First-principles data

Q: What does PW6B95-D3(BJ)//ωB97X-D3(BJ) give for an intermediate of the gas-phase reaction Mo(N(CH3)2)4 + cyclo[NHSiH2NHSiH2] → Mo(NHSiH2NHSiH2N(CH3)2)(N(CH3)2)3 (singlet, with both the old and the new bonds; second reactant: a molecular model of a silazane ring of two Si; surface modeled: silicon nitride) (remark: not checked against measurements; a structure keeps a stray imaginary mode)?
A: The enthalpy at 298 K relative to the separated reactants is -45.7 kJ/mol.

Task: estimate the LDA on PBEsol geometries result for randomly placed Cl atoms on Si sites in NiSi (space group Pnma) (6% of Si sites, equivalent to 3.1 per 100 total lattice sites).
Answer: density of states at the Fermi level 0.33 states/(eV atom)

Q: What does PBEsol on r2SCAN geometries give for an interstitial Co atom in normal-density a-SiO2 generated by bond switching (q = 0, ensemble mean over amorphous models, lowest-energy site in each) (remark: not checked against measurements; the glass is a bond-switching model)?
A: The solution energy (against bulk Co) is 3.74 eV and the solution energy (against a free Co atom) is -2.08 eV.

Q: What does rev-vdW-DF2 give for additional Zn adatom on Rh(111) already carrying 15.9 Zn atoms/nm² (surface cell area 1.57 nm²)?
A: The net Bader charge on the adsorbate is 0.05 e, the work function change on adsorption is -0.17 eV and the highest harmonic wavenumber of the adsorbate is 92 cm-1.

Task: estimate the PBEsol on HSE06 geometries result for substitutional Tc on the Ga site in GaInO4Zn (space group P2/m, #10) (Ga and Zn ordered in rows, charge +1, spin 3/2, about Cs symmetry, nucleus: In with 6 O at 2.15 to 2.32 Å, 3.72 Å from the atom with the most spin).
Answer: quadrupole coupling eQVzz/h of ¹¹⁵In 226 MHz and net spin on the atom (in its Voronoi cell) 0.006 electrons

Task: estimate the DD-PBE0 + transition-state theory with r2SCAN prefactors result for V_O in a-In-Nb-O (In:Nb = 5:1) (average over sites) (remark: a learned potential made the glass; not checked against measurements; only 5 of 12 sites gave a value; in r2SCAN it would probably ionise first at most sites; a larger cell would probably lower r2SCAN's barrier at most sites).
Answer: log10 of the lowest-barrier hop's rate per second (charge 0, the vacancy moves, at 100 °C) -7.6, log10 of the lowest-barrier hop's rate per second (charge 0, the vacancy moves, at 250 °C) -1.5 and log10 of the lowest-barrier hop's rate per second (charge 0, the vacancy moves, at 400 °C) 1.8

Task: estimate the r²SCAN result for a H interstitial defect (H_i) in NbB2 (space group P6/mmm) (most stable position, H coordination: 1 B) (remark: the real crystal is probably full of vacancies, unlike this ideal one).
Answer: vibrational energy ħω of H in the fixed host (lowest of three modes) 120 meV, vibrational energy ħω of H in the fixed host (middle of three modes) 171 meV and vibrational energy ħω of H in the fixed host (highest of three modes) 171 meV

Q: What does r²SCAN give for Sr replacing La adjacent to Mg replacing Al (Sr_La–Mg_Al) in rhombohedral LaAlO3 (space group R-3c) (most favourable atomic arrangement for each defect charge) (remark: rough, as the host's stress is far from linear; the pair may not be bound; one charge would lose its carrier to a band; not checked against measurements)?
A: The pressure coefficient of the transition level's height above the valence band (0/-2) is -12 meV/GPa and the pressure coefficient of the transition level's depth below the conduction band (0/-2) is 6 meV/GPa.